DFT results

r2SCAN+rVV10 run on Si(111), with one H on each top Si atom, etch step (*Si)Ge(OH)3 + HF(g) + H2O(g) → *SiH + GeF(OH)3(g) + H2O(g) (HF breaking the last Ge-Si back bond, with H2O as the proton's relay), 1.15 nm² cell (remark: this method missed its lab check on barriers) finished: intrinsic barrier from the adsorbed state = 2.26 eV, relative energy of the transition state, with the separated reactants as zero = 1.06 eV, reverse barrier height referenced to the adsorbed products = 1.90 eV
r2SCAN+rVV10 run on amorphous SiO2 with 4.1 OH per nm², reaction O-H* + (O)2HfCl2* → (O)3HfCl* + HCl (later ligand exchange; following O-H* + HfCl4 → O-HfCl3* + HCl and then O-H* + O-HfCl3* → (O)2HfCl2* + HCl; the grafted Hf is bonded to two O and one OH of the surface), 1.45 nm² cell (remark: this method missed its lab check on barriers; one patch of a glass that a learned potential made) finished: activation barrier = 0.97 eV, Eb,rev referenced to the adsorbed products = 0.31 eV, energetic span of the reaction path, desorption included (largest rise from any state to a later one) = 1.32 eV